Simulation summary

## amorphous InGaZnO4 generated with a cooling rate of 3 K/ps, Zn atom (neighbours O at 1.95, 1.98, 2.04 and 2.08 Å; nearest metal Ga at 3.18 Å), defect-free, quenched sample 8
r2SCAN ΔSCF results
remark: not checked against measurements; a learned potential made the glass
Zn 2p XPS binding energy shift vs. the mean over Zn atoms in the defect-free film: 0.13 eV